Formula	Space group	Case	Functional	PBEsol rms displacement of Ru along one axis at 298 K [Å]
ReRuOs2 intermetallic	Pmm2	element: Ru	PBEsol, harmonic	0.045